Formula; Symmetry; Functional; Calculated VBM–CBM gap [eV]; observed
tetragonal MgAg2GeS4; P-42m; HSE06 hybrid DFT; 1.67; -
cubic Ga8SbAs7; F-43m; r2SCAN+rVV10; 0.60; -
stannite SnCdCu2Se4; -; HSE06 hybrid DFT; 0.61; band gap = 0.9 eV
cubic Y2Si2O7; Fd-3m; GW (G0W0@r2SCAN); 7.66; -
CaLaMgTaO6; Pc; HSE06 hybrid DFT; 5.89; -
Hg3S2F2; I213; GW (G0W0@HSE06); 3.91; -
BaSn2Br6; P-31m; HSE06 hybrid DFT; 3.40; -
In2S3; R-3c; HSE06 hybrid DFT; 1.39; In2S3 (β, I41/amd): band gap = 2.0 eV (direct)
hexagonal In2SrP2; P63/mmc; GW (G0W0@HSE06); 1.21; -
tetragonal Co5TiSc4; P4/mmm; r2SCAN meta-GGA; 0.00; -
Zr3Pd4Bi4; P-43m; r2SCAN meta-GGA; 0.56; -
orthorhombic AlLa3S6; Cmc21; HSE06 hybrid DFT; 3.09; -
Lu2Se2S; Fddd; G0W0 with spin-orbit coupling; 2.52; -
monoclinic ZrS3; P21/m; r2SCAN+U+rVV10; 1.44; optical gap = 2.2 eV (ZrSe3 type, optical absorption)
SrLaO2(O2); Cm; HSE06 hybrid DFT; 1.76; -
Sb2S; P-3m1; HSE06 hybrid DFT; 0.00; -
wurtzite-stannite CdCu2GeS4; -; HSE06 hybrid DFT; 1.68; band gap = 2.0 eV (wurtz-stannite, 300 K, average or recommended value)
rhombohedral ZnMg4Se5; R3m; HSE06+D3; 3.16; -
orthorhombic Ga4PbO7; Pmn21; HSE06 hybrid DFT; 4.47; -
cubic AlScO3; Pm-3m; evGW0; 3.77; -
tetragonal GaHg2CuS4; I-4; HSE06 hybrid DFT; 0.98; -
cubic TiC; -; r2SCAN meta-GGA; 0.00; -
monoclinic B18H16S2; P21/c; r2SCAN meta-GGA; 4.46; -
Li3Ga(BO3)2; P-1; HSE06 hybrid DFT; 6.20; -